Crystal; Symmetry; Case; Functional; Remark; Result
amorphous In-Zn oxide (In:Zn = 1:3); -; "Zn atom (with a share of the trapped electrons; neighbours O at 2.00, 2.03 and 2.10 Å; nearest metal Zn at 2.52 Å; 2.41 Å from the defect) at interstitial H (charge -1; as a hydroxyl; nearest metals Zn at 2.2 Å, Zn at 2.4 Å, Zn at 2.4 Å, Zn at 2.4 Å and Zn at 2.4 Å)"; HSE06 on r²SCAN geometries; "such values missed their lab check; a learned potential made the glass; it may ionize in a larger cell; metals trap two of the electrons, and in HSE06 such forms are almost never as stable as charge +1"; "⁶⁷Zn quadrupole coupling constant (C_Q) -15.6 MHz; electric-field-gradient (EFG) asymmetry η 0.82"
a-SiO2 with an OH site density of 4.1 sites/nm²; -; reaction O-H* + HfCp(NMe2)3 → O-Hf(C5H5)(NMe2)2* + HNMe2 (HfCp(NMe2)3 = (cyclopentadienyl)tris(dimethylamido)hafnium), 1.45 nm² cell, gas at 10 Pa; transition-state theory on optB88-vdW//r²SCAN+rVV10; "r2SCAN+rVV10 missed its lab check on sticking probabilities; one patch of a glass that a learned potential made; the slab has a lower form"; "log10 of the net rate per site in s⁻¹ at 150 °C, ignoring competing reactions 4.1; log10 of the net rate per site in s⁻¹ at 250 °C, ignoring competing reactions 4.1; log10 of the net rate per site in s⁻¹ at 350 °C, ignoring competing reactions 4.0; log10 of the net rate per site in s⁻¹ at 450 °C, ignoring competing reactions 4.0"
FeB-type hafnium monosilicide; -; -; RPBE; not checked against measurements; "G/A (ballistic) across (001) 0.220 ×10¹⁵ S/m²; G/A (ballistic) across (100) 0.233 ×10¹⁵ S/m²; G/A (ballistic) across (010) 0.249 ×10¹⁵ S/m²; G/A (ballistic) across (110) 0.242 ×10¹⁵ S/m²; G/A (ballistic) across (101) 0.230 ×10¹⁵ S/m²; G/A (ballistic) across (011) 0.244 ×10¹⁵ S/m²"
gas-phase dissociative electron attachment e⁻ + MoCpMe → MoCp + CH3⁻; -; -; B2GP-PLYP-D3(BJ)//ωB97X-D3(BJ); not checked against measurements; thermochemical threshold Eth(0 K) 3.21 eV
α-alumina; R-3c; interstitial molybdenum atom; r²SCAN with HSE06 band edges; "a lower state may be missing; a further charge may be stable; the carriers may be the host's own; a charge may not be stable"; q_max (stable charge states) 6 e
one tantalum atom on free-standing monolayer 1H-MoS2 with a vacancy of one molybdenum and three of its sulfur neighbours (cut from the upper face); -; -; r²SCAN+rVV10; "not checked against measurements; the atom falls into the opening, which then holds it; a hop in from further out wasn't calculated; leaving the opening costs more"; "penetration barrier from above, relative to the landing site 0.00 eV; through-sheet diffusion barrier from below, starting at the landing site 0.00 eV"
gas-phase reaction Ni(CO)3(PF3) → Ni(CO)2(PF3) + CO; -; -; PBE0-D3(BJ); this method missed its lab check; "BDE at 298 K 126.0 kJ mol⁻¹; ΔrS(298 K, 1 bar) 169 J/(mol K)"
amorphous In-Ga-Zn-O (In:Ga:Zn = 5:1:6); -; In atom (bonded to 4 O at 2.05 to 2.10 Å), defect-free, quenched sample 2; LAK on r²SCAN geometries; "such values missed their lab check, which had only other elements; a learned potential made the glass"; ¹¹⁵In C_Q 157 MHz
electron ionization of gaseous Bi(SiH3)3 with neutral loss of Bi(SiH3)2 to leave SiH3⁺ and 2 free electrons; -; -; PBE0-D3(BJ)//ωB97X-D3(BJ); not checked against measurements; thermochemical threshold Eth(0 K) 10.51 eV
the gas-phase ion-pair formation e⁻ + Si(SiH3)Cl2 → SiCl2⁻ + SiH3⁺ + e⁻; -; -; B2GP-PLYP-D3(BJ)//ωB97X-D3(BJ); not checked against measurements; thermochemical threshold Eth(0 K) 8.43 eV
breaking of the Al–O bond in the [Al(OH)3-OSi(OH)3]⁻ cluster model of aluminum silicate by aqueous OH⁻; -; 3 further explicit waters, etchant at 1 mol/L, hydrolysis; B3LYP-D4/C-PCM; "this method missed its lab check; continuum solvation is poor at so high a charge; the metal has fewer neighbors than in many solids, so may react far more easily than its film; the metal may hold too few waters; ωB97M-V's barriers on metals are below measured ones; forms with a further bridge, which can be much lower, were left out"; Gibbs free energy increase at 25 °C between the two points that define the ωB97M-V barrier 51.6 kJ mol⁻¹
step in which adsorbed CH3 and adsorbed O react to give adsorbed CH2 and adsorbed OH on Mo(110); -; -; harmonic transition-state theory on RPBE//rev-vdW-DF2; -; "log₁₀(k1/s⁻¹), forward step, per site with θ = 1 for each adsorbed reactant, T = 200 °C -1.2; log₁₀(k1/s⁻¹), forward step, per site with θ = 1 for each adsorbed reactant, T = 300 °C 1.3; log₁₀(k1/s⁻¹), forward step, per site with θ = 1 for each adsorbed reactant, T = 400 °C 3.1; common logarithm of the rate constant of the back reaction in s⁻¹ per site, at 300 °C and unit coverages 8.2"
reaction Ru(acac)(CO)* → Ru(CO)* + acac* on Al-terminated RuAl(100); -; acac: acetylacetonate; harmonic transition-state theory on RPBE//rev-vdW-DF2; -; "log10 of the forward rate coefficient in s⁻¹ at 200 °C 13.0; log10 of the forward rate coefficient in s⁻¹ at 300 °C 13.1; log10 of the forward rate coefficient in s⁻¹ at 400 °C 13.1; common logarithm of the rate constant of the back reaction in s⁻¹ per site, at 300 °C and unit coverages 12.5"
wurtzite AlN; P63mc; W migration by the interstitial mechanism, path: the lowest for long-range travel within one plane, charge +2; DFT-PBEsol; "the supercell may bias an open shell's anisotropy; not checked against measurements"; "lowest principal value of the elastic dipole difference, saddle point minus orientation-averaged ground state (positive = expansive) -0.5 eV; intermediate principal value of the saddle-point elastic dipole tensor relative to the orientation-averaged ground state (positive = expansive) 11.6 eV; max. principal value of the migration dipole tensor, transition state minus orientational average of the ground state (> 0 for expansion) 14.4 eV"
AlMe2Cl adsorbed on hydroxylated bixbyite In2O3(111), with 3.4 bridging OH per nm²; -; coverage 0.56 per nm², intact; HSE06-D3//r²SCAN+rVV10; "not checked against measurements; at best metastable, as a reacted form is lower in r2SCAN+rVV10"; Ead with ½ E([AlMe2Cl]2) as the gas-phase reference -2.11 eV
amorphous Si3N4 film surface with NH2 and NH site densities of 4.3 and 4.3 nm⁻², respectively; -; "reaction [C5H7O2]* + Hf(MeCp)2Me2 → Me* + [C5H7O2]Hf(MeCp)2Me (Hf(MeCp)2Me2 = dimethylbis(methylcyclopentadienyl)hafnium) at a full inhibitor layer of acetylacetone (enol) (bound by Hacac + NH2* → C5H7O2* + NH3; 3.4 per nm²), 1.16 nm² cell, gas at 10 Pa"; transition-state theory on rev-vdW-DF2//r²SCAN+rVV10; "not checked against measurements; from a constrained structure, not a true saddle; its edge-sharing tetrahedra may be unusually reactive; one patch of a glass that a learned potential made; the final products' energy is unknown; the slab has a lower form; with estimated vibrations"; "log10 of the net rate per site in s⁻¹ at 150 °C, ignoring competing reactions -47.8; log10 of the net rate per site in s⁻¹ at 250 °C, ignoring competing reactions -39.3; log10 of the net rate per site in s⁻¹ at 350 °C, ignoring competing reactions -33.5"